Relaxed structures from a DFT study of these cases:
- interstitial O in HfSi (Pnma)
- interstitial O next to a vacancy of Hf in HfSi (Pnma)
- off-center O on Si's site in HfSi (Pnma)

They can include metastable forms and reference structures, such as a clean host or a free molecule. Learned potentials proposed many of the starting structures, and made any amorphous part.

A periodic cell (Hf96OSi95), relaxed in r2SCAN:
192
Lattice="0 -11.3118 10.4534 0 11.3118 10.4534 -13.738 0 -10.4534" pbc="T T T"
O -13.296 0.943 -6.823
Si -13.461 -2.784 -5.936
Hf -11.609 -0.825 -5.918
Hf -11.609 2.711 -5.918
Hf -9.132 0.943 -4.589
Si -7.172 -0.936 -4.502
Si -10.622 -0.944 -3.361
Si -10.622 2.829 -3.361
Hf -12.528 -6.594 -3.277
Si -10.6 -4.706 -3.344
Hf -12.54 -2.827 -3.268
Hf -5.665 0.943 -3.269
Hf -12.54 4.712 -3.268
Hf -12.545 0.943 -3.231
Hf -8.082 -0.936 -1.96
Hf -8.082 2.821 -1.96
Si -10.013 -2.821 -1.891
Si -10.021 0.943 -1.895
Si -10.013 4.706 -1.891
Hf -11.499 -8.474 -0.691
Si -13.441 -6.597 -0.733
Hf -11.508 -4.71 -0.659
Si -13.447 -2.83 -0.721
Si -6.574 -2.82 -0.725
Hf -11.515 -0.941 -0.658
Si -13.456 0.943 -0.715
Si -6.574 0.943 -0.726
Hf -11.515 2.826 -0.658
Si -13.447 4.715 -0.721
Hf -11.508 6.595 -0.659
Si -13.441 8.482 -0.733
Hf -4.633 -0.939 -0.649
Hf -4.633 2.824 -0.649
Hf -2.227 0.943 0.639
Hf -9.096 -6.59 0.658
Si -7.162 -4.705 0.733
Hf -9.101 -2.829 0.659
Si -7.163 -0.94 0.73
Si -0.287 -0.931 0.704
Hf -9.1 0.943 0.655
Si -7.163 2.825 0.73
Hf -9.101 4.714 0.659
Si -7.162 6.59 0.733
Hf -12.453 -10.369 1.81
Si -10.576 -8.48 1.864
Si -10.603 -4.725 1.892
Si -3.721 -4.698 1.896
Si -10.601 -0.945 1.885
Si -3.699 -0.932 1.903
Si -10.601 2.83 1.885
Si -3.699 2.817 1.903
Si -10.603 6.61 1.892
Si -10.576 10.365 1.864
Hf -12.534 -6.619 1.952
Hf -5.66 -6.59 1.959
Hf -12.533 -2.837 1.956
Hf -5.652 -2.818 1.96
Hf -12.533 0.943 1.954
Hf -5.653 0.943 1.958
Hf -12.533 4.722 1.956
Hf -5.652 4.703 1.96
Hf -12.534 8.504 1.952
Si -9.975 -10.369 3.301
Hf -8.067 -8.477 3.265
Hf -8.086 -4.724 3.274
Si -10.016 -2.839 3.341
Si -3.103 -2.795 3.347
Hf -8.077 -0.944 3.27
Hf -1.086 -0.792 3.303
Si -10.012 0.943 3.336
Hf -1.086 2.677 3.303
Hf -8.077 2.829 3.27
Si -10.016 4.724 3.341
Si -3.103 4.68 3.347
Hf -8.086 6.61 3.274
Si -10.038 -6.633 3.362
Si -3.115 0.943 3.376
Si -10.038 8.519 3.362
Si -13.461 -6.643 4.518
Si -6.569 -6.595 4.504
Si -13.447 -2.839 4.501
Si -6.576 -2.829 4.497
Si -13.446 0.943 4.491
Si -6.574 0.943 4.496
Si -13.447 4.724 4.501
Si -6.576 4.714 4.497
Si -6.569 8.48 4.504
Hf -4.642 -8.481 4.57
Hf -11.523 -4.743 4.57
Hf -4.635 -4.7 4.569
Hf -11.513 -0.949 4.563
Hf -4.639 -0.942 4.578
Hf -11.513 2.834 4.563
Hf -4.639 2.827 4.578
Hf -11.523 6.628 4.57
Hf -4.635 6.586 4.569
Hf -9.098 -6.607 5.885
Hf -2.23 -6.594 5.886
Hf -9.096 -2.835 5.881
Hf -2.224 -2.815 5.897
Hf -9.096 0.943 5.875
Hf -2.267 0.943 5.931
Hf -9.096 4.72 5.881
Hf -2.224 4.701 5.897
Hf -9.098 8.492 5.885
Si -7.172 -8.49 5.951
Si -7.165 -4.718 5.953
Si -0.298 -4.708 5.955
Si -7.164 -0.944 5.952
Si -0.293 -0.886 5.959
Si -7.164 2.829 5.952
Si -0.293 2.772 5.959
Si -7.165 6.603 5.953
Si -0.298 6.594 5.955
Si -3.731 -8.483 7.113
Si -10.6 -4.72 7.109
Si -3.731 -4.711 7.115
Si -10.592 -0.947 7.1
Si -3.741 -0.946 7.126
Si -10.592 2.833 7.1
Si -3.741 2.831 7.126
Si -3.731 6.596 7.115
Si -3.731 10.368 7.113
Hf -5.666 -6.602 7.183
Hf -12.528 -2.832 7.176
Hf -5.668 -2.832 7.184
Hf -12.519 0.943 7.151
Hf -5.671 0.943 7.19
Hf -5.668 4.717 7.184
Hf -5.666 8.487 7.183
Hf -1.208 -8.477 8.486
Hf -8.074 -4.724 8.497
Hf -1.208 -4.711 8.5
Hf -8.074 -0.947 8.495
Hf -1.222 -0.948 8.52
Si -10.004 0.943 8.546
Hf -8.074 2.832 8.495
Hf -1.222 2.833 8.52
Hf -8.074 6.609 8.497
Hf -1.208 6.596 8.5
Si -3.138 -10.369 8.558
Si -3.141 -6.597 8.57
Si -10.003 -2.839 8.56
Si -3.146 -2.833 8.575
Si -3.153 0.943 8.58
Si -10.003 4.724 8.56
Si -3.146 4.718 8.575
Si -3.141 8.483 8.57
Si -6.574 -6.607 9.729
Si -6.575 -2.837 9.728
Si -13.437 0.943 9.659
Si -6.574 0.943 9.728
Si -6.575 4.722 9.728
Hf -4.638 -4.722 9.805
Hf -11.499 -0.953 9.762
Hf -4.645 -0.949 9.804
Hf -4.645 2.834 9.804
Hf -4.638 6.607 9.805
Hf -2.219 -6.612 11.118
Hf -9.096 -2.837 11.112
Hf -2.231 -2.837 11.119
Hf -9.081 0.943 11.08
Hf -2.235 0.943 11.122
Hf -2.231 4.722 11.119
Hf -2.219 8.497 11.118
Si -0.287 -8.495 11.158
Si -0.294 -4.722 11.184
Si -7.16 -0.949 11.178
Si -0.299 -0.946 11.188
Si -7.16 2.834 11.178
Si -0.299 2.831 11.188
Si -0.294 6.607 11.184
Si -3.721 -4.728 12.349
Si -3.732 -0.947 12.345
Si -3.732 2.832 12.345
Hf -5.66 -2.837 12.412
Hf -5.665 0.943 12.409
Hf -1.201 -4.738 13.73
Hf -8.067 -0.95 13.719
Hf -1.21 -0.949 13.727
Hf -1.21 2.834 13.727
Hf -1.201 6.623 13.73
Si -3.138 -2.839 13.796
Si -3.142 0.943 13.795
Si -3.138 4.724 13.796
Hf -4.642 -0.945 15.024
Si -6.574 0.943 14.953
Hf -2.23 -2.832 16.34
Hf -2.23 0.943 16.334
Si -0.294 -0.945 16.4
Si -0.294 2.831 16.4
Hf -1.208 -0.949 18.939
